We ran ωB97X-D3(BJ) on an intermediate of the gas-phase ligand exchange CoCp2 + Al(CH3)3 → Co(CH3)Cp + Al(CH3)2Cp (doublet, with both the old and the new bonds) and found that its Al-C distance (bond that the reaction forms) is 2.14 Å and its Al-C Mayer bond order (bond that the reaction forms) is 0.76.
We ran r2SCAN-D4/SMD//B3LYP-D4 on aqueous peracetic acid with HF oxidizing the Ge-Ge bond of the germanium model cluster GeH₂(GeH₃)-GeH₃ (3 further explicit waters, etchant at 1 mol/L, its parts already together, one-step oxidation) (remark: this method missed its lab check) and found that its Gibbs energy of the reactant complex relative to the separated reactants (25 °C) is 23.5 kJ/mol.
We ran r²SCAN on TiAl in P4/mmm (L10 structure, in compression along [001], other stresses relaxed) (remark: past the first instability in r2SCAN) and found that its stiffness of the softest long-wavelength acoustic wave (at 12% compressive strain) is 13.7 GPa.
We ran LAK on r2SCAN geometries on an H atom (neighbours In at 1.79 Å (which has 4 O), In at 2.01 Å (4 O); nearest O at 2.52 and 2.67 Å) at an O vacancy holding two H (charge +2; as one H on metal and a hydroxyl; the missing O was bonded to 3 In and 1 Ga; nearest metals In at 2.0 Å, In at 2.2 Å, Ga at 2.4 Å, In at 2.8 Å and In at 3.8 Å) in a-In-Ga-O (cation ratio In:Ga = 1:1) (remark: such values missed their lab check, which had only other elements; a learned potential made the glass) and found that its quadrupole coupling C_Q of ²H is 0.070 MHz and its field-gradient asymmetry η is 0.13.
We ran B2GP-PLYP-D3(BJ)//ωB97X-D3(BJ) on the gas-phase dissociative electron attachment e⁻ + Sc(tBu)Cl2 → Sc(tBu)Cl + Cl⁻ (remark: not checked against measurements) and found that its thermochemical threshold energy at 0 K is 1.90 eV.
When an O atom (neighbours Zn at 1.92 Å (which has 5 O), Zn at 1.94 Å (4 O), In at 2.15 Å (4 O); 3.05 Å from the defect) at an O vacancy holding one H (charge +1; as H on metal; the missing O was bonded to 3 In; nearest metals In at 1.7 Å, In at 2.0 Å, In at 3.3 Å, Zn at 3.5 Å and In at 3.6 Å) in a-In-Zn-O (cation ratio In:Zn = 2:1) is calculated with r2SCAN ΔSCF (remark: not checked against measurements; a learned potential made the glass; includes a lasting rearrangement of the glass; without the cell's charged background, about 0.2 eV higher per unit of positive charge), the core-level O 1s binding-energy shift (relative to its element's mean in the defect-free film) is -0.55 eV.
When V_C near the nitrided SiO₂/4H-SiC interface on the polar faces (5.8 Å into the 4H-SiC from interface 2, the C face, (000-1), of 4H-SiC against nitrided SiO2, at a site bonded to 4 Si) is calculated with HSE (remark: one site in one model; shallow levels aren't counted), the stable charge with the Fermi level at the VBM of 4H-SiC is 2 e and the stable charge with the Fermi level at the CBM of 4H-SiC is -2 e.
When the reaction BH3* → BH2* + H* on Ru(0001) precovered with 3.1 Me-amd per nm² (1.59 nm² cell, Me-amd: N,N'-dimethylacetamidinate) is calculated with RPBE//rev-vdW-DF2, the activation barrier from the adsorbed reactant is 0.21 eV and the reverse activation barrier from the separately adsorbed products is 0.20 eV.
We ran r2SCAN on HSE06 geometries on a defect pair of nitrogen on the oxygen site and a lithium interstitial defect in ZnO (charge +1, spin 1/2, about Cs symmetry, nucleus: Zn with 3 O at 1.97 to 2.00 Å and 1 N at 1.98 Å, 1.98 Å from the atom with the most spin) and found that its quadrupole coupling eQVzz/h of ⁶⁷Zn is 10.7 MHz and its net spin on the atom (in its Voronoi cell) is 0.032 electrons.
When Si3Ge (P-4m2) with V on 2.08% of the Si sites (7.5×10²⁰ cm⁻³) (ordered alloy, periodic array of neutral dopants, site beside 2 Si and 2 Ge, at the undoped r2SCAN lattice, site symmetry mm2, no spin-orbit coupling) is calculated with LAK on r2SCAN geometries (remark: not checked against measurements; another form is close in energy, and other methods may prefer it), the magnetic moment per dopant is 1 μB, the magnetic moment on V is 1.29 μB and the magnetic moment on V's neighbors is -0.19 μB.
We ran r2SCAN+rVV10 on one triplet O2 molecule in amorphous Y2Si2O7 (at one cell's bottleneck, in a ring of 2 Y, 4 Si and 6 O atoms, centred 1.34 Å from the nearest atom of the undisturbed glass, closest contact O to O 2.39 Å) (remark: a learned potential made the glass; bonds of the glass change; the search can miss sites where the gas takes an electron or reacts; a lower path may be missing) and found that its length of the hop over the barrier is 2.0 Å, its largest net move of an atom of the glass in the hop over the barrier is 1.3 Å, its barrier of that single hop from its shallower side (at coarser settings) is 0.03 eV and its barrier of that single hop from its deeper side (at coarser settings) is 0.97 eV.
We ran ωB97M-V/SMD//B3LYP-D4 on the aqueous cleavage of the Ge-Ge bond of GeH2-Ge on an edge of a ten-atom cage cut from germanium and capped with H, as on a (100) face (a cluster model of germanium) by HF2⁻ (3 further explicit waters, etchant at 1 mol/L, direct path with no adduct) (remark: this method missed its lab check; no saddle was found, so a constrained structure stands in for it) and found that its electronic energy of the first transition state relative to the separated reactants (Ge-F forms, Ge-Ge breaks and 2 H transfers) is 80.4 kJ/mol.
When polar o-HfO₂ with 12.5% of the cations replaced by Ti ((001) film at +2% biaxial strain, one quasi-random Hf28Ti4O64 cell, uniform polarization reversal with the polar and spacer layers swapping roles) is calculated with r2SCAN+rVV10 (remark: not checked against measurements; the path passes a structure below both polar states), the switching barrier is 1.2 meV per formula unit.
When an Al atom (bonded to 5 O at 1.86 to 2.02 Å; 2.9 Å from the defect's centre; 4.3 Å into the amorphous Al2O3 from the interface at the C face (000-1) of 4H-SiC) at an O vacancy (charge +2; 5.3 Å into the amorphous Al2O3 from the interface at the C face (000-1) of 4H-SiC) in a stack of Al₂O₃ on (0001) 4H-SiC is calculated with PBEsol ΔSCF on HSE06 geometries (remark: atoms' shifts narrowly missed their lab check; one small model of the interface; includes a wider rearrangement of the stack; the frozen core made Al's shifts 12% off in test molecules), the core-level Al 2p binding-energy shift (relative to the same atom without the defect) is 1.09 eV, the initial-state part of the Al 2p shift (relative to the same atom without the defect) is 1.32 eV and the final-state (screening) part of the Al 2p shift (relative to the same atom without the defect) is -0.23 eV.
When iron on the hafnium site in HfZrO₄ in Pc (polar orthorhombic phase, Hf and Zr in alternate (001) planes, charge +1, spin 5/2, about C1 symmetry, nucleus: O with 2 Hf at 2.02 to 2.21 Å and 1 Zr at 2.16 Å, 4.0 Å from the atom with the most spin) is calculated with HSE (remark: a lower, rearranged state exists), the net p spin on the atom (in its PAW sphere) is 0.065 electrons.
When the band of the rock of CH3 bonded to C (the 4th highest in wavenumber of 5 such; one mode per cell) at the reacting site after the step O-SiMe3* + [AlMe2(OiPr)]2 → O-Al2Me3(OiPr)2* + SiMe4 (earlier: SiMe3(NMe2) binds at O-H and loses NMe2 as HNMe2) on (101)-oriented alpha-cristobalite SiO₂ with 4.9 Q3 Si-OH surface sites per nm² (1.6 nm² cell) is calculated with GGA-PBEsol (remark: such values missed their lab check in r2SCAN+rVV10; the product may have lower forms), the harmonic wavenumber is 498 cm-1.